r²SCAN run on Ni3Ge4 [R-3m] finished: volume = 14.3 Å³ per atom
optB88-vdW run on orthorhombic Pd3Ag2Pb [Cmmm, #65] finished: density of states within about 0.2 eV of the Fermi level = 0.282 states/eV per atom
TASK run on cubic Sr3NiO4 [Pm-3m, #221] (remark: not the ground state) finished: net moment = 0.25 μB per atom
LDA run on rhombohedral NaRhSe2 [R-3m, #166] finished: volume = 19.7 Å³ per atom
WC run on orthorhombic Ag5Pd5Sn2 [Pmm2, #25], Pmm2 site ordering, fraction of unlike pairs = 58% (remark: doubtful: it includes the strain energy of another functional's geometry) finished: energy of formation = -0.20 eV per atom
SCAN run on monoclinic CsHS [P21/m, #11], same cell size and shape as CsHSe finished: computed band gap = 3.37 eV
mBEEF run on hexagonal Hf2InO [P63/mmc, #194] finished: volume = 16.3 Å³ per atom
HSE06+D3 run on rhombohedral Si6H12N3OP [R3m, #160] finished: density = 1.502 g/cm³, mean distance to the nearest neighbour = 1.514 Å, lattice constant a = 11.01 Å, lattice constant c = 8.518 Å, mean distance from the Si site to its 2 nearest neighbours = 1.478 Å